DFT results

model SiOCH: methylated a-SiO$_2$, 2.8 Si-CH$_3$ nm⁻², 1.4 OH nm⁻², reaction O-H* + Mo(MeCp)(CO)2(NO) → O-Mo(CO)2(NO)* + MeCpH (Mo(MeCp)(CO)2(NO) = dicarbonyl(methylcyclopentadienyl)(nitrosyl)molybdenum), A = 1.45 nm², P = 10 Pa
functional: transition-state theory on ωB97M-V//r2SCAN+rVV10
remark: r2SCAN+rVV10 missed its lab check on sticking probabilities; one patch of a glass that a learned potential made; the slab may have a lower form
log10 of the net rate per site in s⁻¹, ignoring competing reactions (150 °C): -11.0
log10 of the net rate per site in s⁻¹, ignoring competing reactions (250 °C): -9.0
log10 of the net rate per site in s⁻¹, ignoring competing reactions (350 °C): -7.8
log10 of the net rate per site in s⁻¹, ignoring competing reactions (450 °C): -7.0

gas-phase dissociative electron attachment e⁻ + GeMe4 → GeMe3 + CH3⁻
functional: B2GP-PLYP-D3(BJ)//ωB97X-D3(BJ)
remark: not checked against measurements
thermochemical threshold energy at 0 K: 3.45 eV

anatase TiO$_2$ co-doped with 1 Y on Ti and 1 F on O sites per 16 formula units, stress-free Pm cell, most stable ordering found, in the frame of the ideal anatase cell with a ≤ b
functional: PBEsol on r2SCAN+rVV10 geometries
remark: not checked against measurements
mean Born effective charge of Ti along a: 6.30 e
mean Born effective charge of Ti along b: 6.41 e
mean Born effective charge of Ti along c: 5.60 e
mean Born effective charge of Y along a: 3.68 e
mean Born effective charge of Y along b: 4.57 e
mean Born effective charge of Y along c: 4.22 e

OH-terminated α-Al$_2$O$_3$(0001) with 15.3 bridging OH nm⁻², band of the O-H stretch of hydrogen-bonded OH bonded to two Al and Hf (one mode per cell) at the reacting site after the step O-H* + Hf(OMe)4 → O-Hf(OMe)3* + MeOH, supercell cross-section 1.4 nm²
functional: rev-vdW-DF2
remark: the product may have lower forms
mean length of the stretching bonds: 0.984 Å

H-covered Si(001)-2×1 with rebonded SB steps, reaction H* + H* → H2(g) (recombinative desorption) at the two atoms of the upper terrace's last dimer (Si-H and Si-H), periodic surface cell, 4.73 nm²
functional: RPBE//r2SCAN+rVV10
remark: not checked against measurements; a bare dimer is flat rather than buckled in some state
reaction energy (to the separated products): 1.83 eV
reaction energy (to the adsorbed products, before desorption): 1.81 eV
desorption energy of the gaseous product: 0.02 eV

a-HfO$_2$ functionalized with OH at 6.7 groups/nm², Cl atom (bonded to Hf of the surface) of reacted HCl (split into Cl (on Hf) and H (on O)), surface coverage 0.84 nm⁻²
functional: HSE06 ΔSCF on r2SCAN+rVV10 geometries
remark: its lab check passed, but had no case like this; one small patch, and a learned potential made the glass; other products may be lower
core-level Cl 2p3/2 binding energy (from the vacuum level of the adsorbate-free surface, calibrated to one measured line): 203.02 eV

a-InGaZnO (In:Ga:Zn = 2:1:1), O atom (bonded to 3 In and 1 Ga; 2.75 Å from the defect) at interstitial H (charge -1; as H on metal; nearest metals Zn at 1.5 Å, Ga at 2.1 Å, In at 2.6 Å, In at 3.2 Å and Ga at 3.5 Å)
functional: DFT (r2SCAN)
remark: not checked against measurements; a learned potential made the glass; usually not the lowest form at this charge; without the cell's charged background, about 0.2 eV higher per unit of positive charge; with the core hole its sign may differ
initial-state O 1s binding-energy shift (relative to its element's mean in the defect-free film): -0.15 eV
initial-state O 1s binding-energy shift (relative to the same atom without the defect): -0.11 eV

low-density amorphous InGaZnO$_4$ (4.75 g/cm³), O atom (bonded to 1 Ga and 2 Zn; 3.33 Å from the defect) at interstitial H (charge +1; as a hydroxyl; nearest metals Ga at 2.4 Å, Zn at 2.5 Å, Zn at 2.7 Å, Zn at 2.7 Å and Zn at 3.2 Å)
functional: DFT (r2SCAN)
remark: not checked against measurements; a learned potential made the glass; without the cell's charged background, about 0.2 eV higher per unit of positive charge; with the core hole its sign may differ
initial-state O 1s binding-energy shift (relative to its element's mean in the defect-free film): 0.20 eV
initial-state O 1s binding-energy shift (relative to the same atom without the defect): 0.19 eV

dissociative attachment process e + RuOCl₃ → O⁻ + RuCl₃ in the gas phase
functional: r2SCAN-D4//ωB97X-D3(BJ)
remark: not checked against measurements
thermochemical threshold energy at 0 K: 3.02 eV

e + MoO$_2$Cl → Cl + MoO$_2$+ + 2e (dissociative ionization, gas phase)
functional: r2SCAN-D4//ωB97X-D3(BJ)
remark: not checked against measurements
thermochemical threshold energy at 0 K: 13.28 eV

GaP, Ga-site Zr, charge state +1, free-carrier scattering neglected, defect concentration 1 × 10²⁰ cm⁻³
functional: HSE06 (partly with r2SCAN force constants) + T-matrix and Boltzmann transport
remark: the same calculation in r2SCAN missed its lab check on dopants that give free carriers; the defect's scattering is probably a little low; from a small supercell, whose images affect the defect strongly
mean phonon-defect scattering rate from the force-constant change alone (0.5 THz): 0.034 ns⁻¹
mean phonon-defect scattering rate from the force-constant change alone (1 THz): 0.62 ns⁻¹
mean phonon-defect scattering rate from the force-constant change alone (1.5 THz): 4.2 ns⁻¹
mean phonon-defect scattering rate from the force-constant change alone (2 THz): 22 ns⁻¹
mean phonon-defect scattering rate from the force-constant change alone (3 THz): 81 ns⁻¹

an isolated pair of neutral He and Cu atoms, lowest electronic state found, head-on collision, by centre-of-mass energy
functional: scalar-relativistic LDA
remark: not checked against measurements
distance of closest approach (at 1 eV): 1.370 Å
distance of closest approach (at 3 eV): 1.169 Å
distance of closest approach (at 10 eV): 0.956 Å
distance of closest approach (at 30 eV): 0.756 Å
distance of closest approach (at 100 eV): 0.534 Å
distance of closest approach (at 300 eV): 0.3639 Å

H-loss channel forming RuO$_2$H⁻ in DEA to gaseous RuO$_2$H$_2$
functional: PBE0-D3(BJ)//ωB97X-D3(BJ)
remark: not checked against measurements
thermochemical threshold energy at 0 K: 0.10 eV

Ca–Lu pair (neutral atoms, isolated), lowest electronic state found, unrestricted calculation
functional: scalar-relativistic PBE0
remark: unlike r2SCAN's
net number of unpaired spins (0.4 Å apart): 1
net number of unpaired spins (0.6 Å apart): 1
net number of unpaired spins (1.1 Å apart): 3
net number of unpaired spins (2.8 Å apart): 3

one cesium atom on free-standing monolayer 1H-MoS$_2$ with oxygen in place of one sulfur of the upper face, in its adsorbed configuration, reached from the upper face
functional: r2SCAN+rVV10
Bader charge of Cs: 0.91 e
shortest Cs-O distance: 2.76 Å

bixbyite In$_2$O$_3$ [Ia-3, cubic], Mg–vacancy complex (Mg$_{\mathrm{In}}$–V$_{\mathrm{In}}$), charge -1, spin 1/2, on the In site with 6 O at a mean 2.18 Å and the In site with 6 O at a mean 2.19 Å, about C1 symmetry, nucleus: In with 6 O at 2.11 to 2.47 Å, 2.47 Å from the atom with the most spin
functional: PBEsol on HSE06 geometries
quadrupole coupling eQVzz/h of ¹¹⁵In: 270 MHz
net spin on the atom (in its Voronoi cell): -0.002 electrons